Simulation summary

Compound, Space group, Theory, Computed electronic band gap [eV]
Cs2KTlF4, Cm, r2SCAN+D3(BJ)-ATM, 4.50